DFT results

| Crystal | Space group | System | experimental value | Functional | Remark | Result |
|---|---|---|---|---|---|---|
| rhombohedral magnesium zinc oxide Mg3ZnO4(11-20) surface | R-3m | 7.6-Å-thick slab | - | GGA-PBE | - | surface energy 1.93 J/m² |
| orthorhombic TiAl2 intermetallic | Cmmm | (100) surface, 3.9-Å-thick slab | - | GGA-PBEsol | - | mean distance to the nearest neighbour 2.753 Å; distance between the film's outermost nuclei 2.134 Å; shortest distance between two atoms 2.715 Å |
| hexagonal CoCu intermetallic | P63/mmc | - | - | SevenNet-0 (machine-learned potential) | - | elastic constant C44 37.36 GPa |
| trigonal strontium tantalum niobium oxide Sr3TaNb2O9 | P-3m1 | - | - | r²SCAN | - | formation energy -3.11 eV per atom |
| monoclinic CGe3Si6Sn2 | Cm | - | - | PET-OMat-S (machine-learned potential) | - | volume 21.4 Å³ per atom |
| antifluorite magnesium germanide(111) surface | Fm-3m | 7.4-Å-thick slab | - | PBEsol+D3(BJ) | - | ionization energy 2.99 eV |
| Ga2Al2PN3 | Fmm2 | (110) surface, 4.8 Å film | - | GGA-PBE | - | mean distance to the nearest neighbour 1.877 Å; distance between the film's outermost nuclei 3.668 Å; shortest distance between two atoms 1.838 Å |
| orthorhombic hafnium tantalum nitride HfTaN2 | Amm2 | - | - | r²SCAN | - | density of states within about 0.4 eV of the Fermi level 0.312 states/eV per atom |
| orthorhombic calcium cadmium germanide Ca2CdGe | Fmmm | Hf_{Ca} (14-fold site), 25% Hf-doped | - | AM05 | doubtful: the average over energy may be far from the value at the Fermi level itself, and can even change the other way | density of states within about 0.4 eV of the Fermi level 0.480 states/eV per atom |
| rhombohedral indium aluminum oxide InAlO3 | R3c | - | - | GGA-PBEsol | - | lattice constant a 5.150 Å; lattice constant c 13.34 Å; density 6.172 g/cm³; mean distance to the nearest neighbour 1.935 Å; shortest distance between two atoms 1.893 Å |
| cubic CaHfIrZn intermetallic | F-43m | - | - | GGA-PBE | - | density of states within about 0.2 eV of the Fermi level 0.549 states/eV per atom; mean Fermi velocity 5.464 10⁵ m/s |
| Ga3PAs2 | I-4m2 | - | - | r2SCAN+D3(BJ) | - | theoretical band gap 1.47 eV |
| trigonal calcium zinc antimonide CaZn2Sb2(10-11) surface | P-3m1 | 6.9-Å-thick slab | - | GGA-PBE | - | ionization energy 4.26 eV |
| Ge2SiN4 | P21/m | (010) surface, 4.6 Å film | - | GGA-PBE | - | surface energy 2.24 J/m² |
| theta-aluminum oxide(001) surface | - | 11.0-Å-thick slab | bulk Al2O3 (θ, C2/m): band gap = 7.4 eV | HSE06@PBE | - | theoretical band gap 4.52 eV |
| GaAlPSb | R3m | (11-20) surface, 4.1 Å film | - | revPBE | - | ionization energy 5.32 eV |
| monoclinic titanium nickel silicide Ti3NiSi4 | Pm | As_{Si} (next to 2 Ni, 3 Si and 4 Ti), 25% As-doped | - | GGA-PBE | - | lattice constant a 5.090 Å; lattice constant b 4.135 Å; lattice constant c 5.799 Å; mean distance from the doped site to its 9 nearest neighbours 2.639 Å; change in volume per atom 2.211 % |
| orthorhombic SSeTe4Y4(100) surface | Imm2 | 4.4-Å-thick slab | - | r²SCAN | doubtful: so small a gap may close between the k-points | theoretical band gap 0.05 eV |
| S | P3121 | Sb substituting for S, 1 in 27 | undoped S (native sulfur, Fddd): band gap = 2.6 eV (approximate) | r²SCAN | doubtful | theoretical widest gap near the Fermi level 1.182 eV |
| monoclinic antimony tribromide (SbBr3) | C2/m | two-dimensional structure, 1 monolayer | - | PBE+D3 | - | ionization energy 6.66 eV |
| PtTe2 | - | P substituting for Te in a sheet, 7.14% P | - | DFT-LDA | doubtful | net spin moment of the cell 0.500 μB; largest spin moment on one atom 0.152 μB |
| fergusonite lutetium tantalate(010) surface | C2/c | 10.9-Å-thick slab | - | SevenNet-0 (machine-learned potential) | - | surface energy 1.26 J/m² |
| tetragonal Ag2CuIn intermetallic | I-4m2 | (100) surface, 8.1-Å-thick slab | - | PBE+D3(BJ) | doubtful: it includes the strain energy of another functional's geometry | surface energy 1.34 J/m² |
| monoclinic antimony sulfide (Sb2S3) | C2/m | two-dimensional structure, 2 layers thick | - | HSE03 | - | electron affinity 4.71 eV |